W(110) (clean surface), ordered monolayer of the phosphonic acid C12H27O3P (R-PO(OH)2 → RPO3H* + ½ H2, R = dodecyl), 4.04 molecules per nm², 2 per cell / r2SCAN+rVV10 on rev-vdW-DF2 geometries (remark: not checked against measurements) / ΔE_rxn per molecule (vs uncoated surface + gas, negative if favourable) -3.86 eV / work function Φ of the uncoated substrate 5.02 eV
bare monoclinic HfO2(-111), ordered monolayer of the phosphonic acid C11H26NO3P (R-PO(OH)2 → RPO3H* + H*, R = 11-aminoundecyl, H* on a surface anion), 4.58 molecules per nm², 2 per cell / BEEF-vdW on rev-vdW-DF2 geometries (remark: not checked against measurements; a proton has passed between the heads, so the equation gives their average form) / ΔE_rxn per molecule (vs uncoated surface + gas, negative if favourable) -2.61 eV
Cu(111) (clean surface), ordered monolayer of the phosphonic acid C6H7O3P (R-PO(OH)2 → RPO3* + H2, R = phenyl), 4.55 molecules per nm², 2 per cell / rev-vdW-DF2 (remark: not checked against measurements) / ΔE_rxn per molecule (vs uncoated surface + gas, negative if favourable) -1.06 eV / area-normalized reaction energy with respect to the uncoated substrate and the vapor (negative values favorable) -4.8 eV/nm² / work function Φ of the uncoated substrate 5.07 eV
Ru(0001) (clean surface), ordered monolayer of the carboxylic acid C13H26O2 (R-COOH → RCOO* + ½ H2, R = dodecyl), 4.54 molecules per nm², 2 per cell / rev-vdW-DF2 (remark: not checked against measurements) / ΔE_rxn per molecule (vs uncoated surface + gas, negative if favourable) -2.33 eV / area-normalized reaction energy with respect to the uncoated substrate and the vapor (negative values favorable) -10.6 eV/nm² / work function Φ of the uncoated substrate 5.34 eV
clean Cu₂O(111), ordered monolayer of the phosphonic acid C6H6F9O3P (R-PO(OH)2 → RPO3H* + H*, R = 1H,1H,2H,2H-perfluorohexyl, H* on a surface anion), 2.15 molecules per nm², 2 per cell / BEEF-vdW on rev-vdW-DF2 geometries (remark: not checked against measurements; a non-stoichiometric surface may be more stable; a proton has passed between the heads, so the equation gives their average form; includes a rearrangement of the surface) / ΔE_rxn per molecule (vs uncoated surface + gas, negative if favourable) -2.36 eV
bare Mo(110), ordered monolayer of the alkyne C12H5F17 (R-C≡CH → RCC* + ½ H2, R = 1H,1H,2H,2H-perfluorodecyl), 3.58 molecules per nm², 1 per cell / rev-vdW-DF2 (remark: not checked against measurements) / ΔE_rxn per molecule (vs uncoated surface + gas, negative if favourable) -4.11 eV / area-normalized reaction energy with respect to the uncoated substrate and the vapor (negative values favorable) -14.7 eV/nm² / work function Φ of the uncoated substrate 4.86 eV
α-Al₂O₃(0001) (hydroxylated, 15.3 μ-OH/nm²), ordered monolayer of the aminosilane C14H16F17NSi (O-H* + R-SiMe2(NMe2) → O-SiMe2R* + HNMe2, R = 1H,1H,2H,2H-perfluorodecyl), 2.04 molecules per nm², 2 per cell / r2SCAN+rVV10 on rev-vdW-DF2 geometries (remark: not checked against measurements) / ΔE_rxn per molecule (vs uncoated surface + gas, negative if favourable) -1.15 eV
clean monoclinic WO₃(001), ordered monolayer of the amine C10H6F17N (R-NH2 → RNH2*, R = 1H,1H,2H,2H-perfluorodecyl), 1.84 molecules per nm², 1 per cell / r2SCAN+rVV10 on rev-vdW-DF2 geometries (remark: not checked against measurements) / ΔE_rxn per molecule (vs uncoated surface + gas, negative if favourable) -2.53 eV
Co(0001) (clean surface), ordered monolayer of the alcohol C4H10O (R-OH → RO* + ½ H2, R = butyl), 3.81 molecules per nm², 1 per cell / optB88-vdW on rev-vdW-DF2 geometries (remark: not checked against measurements) / ΔE_rxn per molecule (vs uncoated surface + gas, negative if favourable) -1.26 eV
Au(111) (clean surface), ordered monolayer of the thiol C11H25NS (R-SH → RS* + ½ H2, R = 11-aminoundecyl), 3.92 molecules per nm², 2 per cell / r2SCAN+rVV10 on rev-vdW-DF2 geometries (remark: not checked against measurements; without the metal adatoms that real thiolates bind; without the herringbone reconstruction) / ΔE_rxn per molecule (vs uncoated surface + gas, negative if favourable) -1.62 eV
Ag(111) (clean surface), ordered monolayer of the phosphonic acid C4H11O3P (R-PO(OH)2 → RPO3H* + ½ H2, R = butyl), 3.97 molecules per nm², 2 per cell / r2SCAN+rVV10 on rev-vdW-DF2 geometries (remark: not checked against measurements) / ΔE_rxn per molecule (vs uncoated surface + gas, negative if favourable) -1.67 eV / work function Φ of the uncoated substrate 4.55 eV
clean TiN(100), ordered monolayer of the phosphonic acid C4H11O3P (R-PO(OH)2 → RPO3H* + ½ H2, R = butyl), 3.2 molecules per nm², 2 per cell / BEEF-vdW on rev-vdW-DF2 geometries (remark: not checked against measurements) / ΔE_rxn per molecule (vs uncoated surface + gas, negative if favourable) -2.89 eV / work function Φ of the uncoated substrate 3.15 eV
H-capped Si(111) (every first-layer Si bearing a single H), ordered monolayer of the alkene C12H7F17 (Si-H* + R-CH=CH2 → Si-CH2CH2R*, R = 1H,1H,2H,2H-perfluorodecyl), 3.13 molecules per nm², 2 per cell / r2SCAN+rVV10 on rev-vdW-DF2 geometries (remark: not checked against measurements) / ΔE_rxn per molecule (vs uncoated surface + gas, negative if favourable) -2.26 eV
pristine (101) face of TiO₂ in the anatase structure, ordered monolayer of the amine C10H6F17N (R-NH2 → RNH2*, R = 1H,1H,2H,2H-perfluorodecyl), 2.58 molecules per nm², 1 per cell / optB88-vdW on rev-vdW-DF2 geometries (remark: not checked against measurements) / ΔE_rxn per molecule (vs uncoated surface + gas, negative if favourable) -2.50 eV